At the r2SCAN level, the MoGe<sub>2</sub>O<sub>6</sub>(001) surface [C2/c, no. 15] (10.6-Å-thick slab) shows an ionization energy of 5.74 eV.

According to r2SCAN, Sc<sub>25</sub>Cd<sub>2</sub>N<sub>27</sub> [I4/mmm, no. 139] (middle impurity pair) has a closest separation of the Cd atom pair of 4.572 Å.

According to OFR2, a neutral vacant Au site (Va<sub>Au</sub>) in PdAu<sub>2</sub>Zn<sub>2</sub> [R-3m, no. 166] (periodic cell with 35 atoms) has a density of states within about 0.4 eV of the Fermi energy of 0.256 states/eV per atom.

According to GW (G0W0@r2SCAN), CsNaHgTe<sub>2</sub> [I-4m2, no. 119] has a calculated min. direct gap of 1.361 eV.

According to PBEsol+U, a F substitutional on O (F<sub>O</sub>) (next to 2 Mn and 1 W) in Mn<sub>2</sub>HfWO<sub>8</sub> [Cmmm, no. 65] (on 1 of 16 sublattice sites) (remark: not the ground state) has a calculated max. energy gap near E<sub>F</sub> of 0.529 eV and a calculated highest occupied to lowest unoccupied eigenvalue gap of 0.000 eV.

According to r2SCAN, a Hg substitutional on Zn (Hg<sub>Zn</sub>) in Mg<sub>2</sub>ZnO<sub>3</sub> [P4<sub>2</sub>/mmc, no. 131] (on 1 of 8 sublattice sites) has a substitutional energy of 2.96 eV.

According to PBEsol, the AgCu<sub>2</sub>Al<sub>4</sub>(100) surface [I4mm, no. 107] (5.5-Å-thick slab) (remark: doubtful: the cells may differ in a second way, such as a distortion that only some of them made, so their differences needn't come from the stated change) has a density of states within about 0.2 eV of the Fermi energy of 0.411 states/eV per atom.

According to r2SCAN, a neutral Zn vacancy in Ti6ZnSn [Pm-3] (32-atom cell) has an average outward breathing displacement of the defect's nearest neighbours of 0.015 Å and a largest displacement of a host atom of 0.019 Å.

At the PET-OMat-S (machine-learned potential) level, the PtNiF<sub>2</sub>(11-20) surface [R-3m, no. 166] (4.2-Å-thick slab) shows a γ<sub>surf</sub> of 0.93 J m⁻².

At the PBEsol+SOC level, Sm2CrMoO8 [I-4m2] shows a density of states within about 0.4 eV of the Fermi energy of 1.246 states/eV per atom, a maximum site-projected spin moment of 5.241 Bohr magnetons and a maximum absolute m<sub>orb</sub> over all atomic sites of 2.216 Bohr magnetons.

According to HSE06, a neutral Mn-on-Cu antisite in CuMnSeTe [Cm] (32-atom cell, from the pure elements) (remark: doubtful: it includes the strain energy of another functional's geometry) has an E<sub>f</sub> of -0.90 eV.

According to HSE06, Sr<sub>2</sub>InSn [P2<sub>1</sub>/m, no. 11] has a density of states within about 0.2 eV of the Fermi energy of 0.441 states/eV per atom.

According to HSE06, neutral interstitial H (H<sub>i</sub>) in Pd<sub>4</sub>AuAl [C2/m, no. 12] (pure-element reservoirs, 36-atom supercell) (remark: doubtful: it includes the strain energy of another functional's geometry) has an E<sub>f</sub> of 0.12 eV.

According to r2SCAN, Y<sub>3</sub>IrNi<sub>2</sub>Al<sub>3</sub> [P31m, no. 157] has a density of states within about 0.4 eV of the Fermi energy of 0.729 states/eV per atom.

According to PBEsol, neutral antisite Mn on the As sublattice (Mn<sub>As</sub>) (next to 6 Ti) in MnTi<sub>3</sub>C<sub>2</sub>As<sub>2</sub> [P3m1, no. 156] (periodic cell with 32 atoms) has a density of states within about 0.4 eV of the Fermi energy of 0.546 states/eV per atom, a spin polarisation near the Fermi level of -0.15 %, a net μ<sub>spin</sub> per cell of 9.558 Bohr magnetons and a maximum site-projected spin moment of 3.344 Bohr magnetons.

At the MACE-MPA-0 (machine-learned potential) level, NaBaSrO<sub>6</sub>I [F-43m, no. 216] shows a θ<sub>D</sub> from elastic constants of 392.5 K.

At the r2SCAN level, a Zn substitutional on Al (Zn<sub>Al</sub>) in AlBP<sub>2</sub> [Pmn2<sub>1</sub>, no. 31] (on 1 of 8 sublattice sites) (remark: doubtful) shows a net μ<sub>spin</sub> per cell of 0.259 Bohr magnetons and a maximum site-projected spin moment of 0.023 Bohr magnetons.

At the r2SCAN level, a neutral vacant N site (Va<sub>N</sub>) (site 2 of 5) in ZrTi<sub>3</sub>NbN<sub>5</sub> [R3m, no. 160] (pure-element reservoirs, 40-atom supercell) shows an E<sub>f</sub> of 3.01 eV.

According to WC, the VNbO<sub>4</sub>(001) surface [I4<sub>1</sub>/a, no. 88] (10.1-Å-thick slab) has a maximum site-projected spin moment of 1.792 Bohr magnetons.

At the PET-OMat-S (machine-learned potential) level, neutral antisite Ga on the As sublattice (Ga<sub>As</sub>) in Pt<sub>5</sub>GaAs [P4/mmm, no. 123] (pure-element reservoirs, 28-atom supercell) shows an E<sub>f</sub> of -0.46 eV.

At the PBEsol level, neutral antisite Au on the Al sublattice (Au<sub>Al</sub>) (5-fold site) in La<sub>2</sub>Pd<sub>4</sub>AuAl<sub>3</sub> [P-4m2, no. 115] (periodic cell with 40 atoms) shows a density of states within about 0.4 eV of the Fermi energy of 0.552 states/eV per atom.

According to MACE-MPA-0 (machine-learned potential), a neutral As-on-Ga antisite (site 4 of 8) in Ga8As7Sb [Pm] (32-atom cell, from the pure elements) has an E<sub>f</sub> of 1.52 eV.

At the rVV10 level, neutral antisite Ga on the Se sublattice (Ga<sub>Se</sub>) (site 2 of 4) in In<sub>3</sub>GaSe<sub>2</sub>S<sub>2</sub> [P3m1, no. 156] (pure-element reservoirs, 48-atom supercell) shows an E<sub>f</sub> of 2.19 eV.

According to r2SCAN, neutral antisite Ti on the Mg sublattice (Ti<sub>Mg</sub>) in Li<sub>2</sub>MgTiO<sub>4</sub> [I-4m2, no. 119] (pure-element reservoirs, 40-atom supercell) has an E<sub>f</sub> of -0.48 eV.

At the r2SCAN level, a neutral N interstitial in Mg3HfTi2N6 [C2/m] (48-atom cell) shows a largest displacement of a host atom of 0.428 Å.

According to PBEsol, a neutral vacant Ga site (Va<sub>Ga</sub>) in SrPt<sub>3</sub>Ga<sub>2</sub> [P6/mmm, no. 191] (pure-element reservoirs, 36-atom supercell) has an E<sub>f</sub> of 2.12 eV.

According to LDA, the Rh<sub>2</sub>CoAl<sub>3</sub>(101) surface [P4/mmm, no. 123] (11.1-Å-thick slab) (remark: doubtful: it includes the strain energy of another functional's geometry) has a γ<sub>surf</sub> of 2.97 J m⁻².

According to r2SCAN+rVV10, Ti2Rh4Ni2B [I4/mmm] has a density of states within about 0.2 eV of the Fermi energy of 0.632 states/eV per atom.

At the HSE06 level, the TiW<sub>2</sub>Mn(110) surface [F-43m, no. 216] (4.3-Å-thick slab) shows a WF of 4.50 eV.

At the LDA level, a neutral vacant In site (Va<sub>In</sub>) (site 2 of 3) in In<sub>2</sub>GaN<sub>3</sub> [P-4m2, no. 115] (pure-element reservoirs, 48-atom supercell) (remark: doubtful: it includes the strain energy of another functional's geometry) shows an E<sub>f</sub> of 6.55 eV.

At the PBEsol level, neutral antisite Co on the Ag sublattice (Co<sub>Ag</sub>) (next to 4 Ag, 4 Co and 4 Ir) in IrCo<sub>3</sub>Ag<sub>3</sub>Cu [P-4m2, no. 115] (periodic cell with 32 atoms) shows an average outward breathing displacement of the defect's nearest neighbours of -0.071 Å and a largest displacement of a host atom of 0.105 Å.

According to HSE06, a Ta substitutional on vanadium (Ta<sub>V</sub>) in VMo<sub>2</sub>S<sub>4</sub> [P-1, no. 2] (on 1 of 4 sublattice sites) (remark: doubtful: the cells may differ in a second way, such as a distortion that only some of them made, so their differences needn't come from the stated change) has a density of states within about 0.4 eV of the Fermi energy of 0.106 states/eV per atom.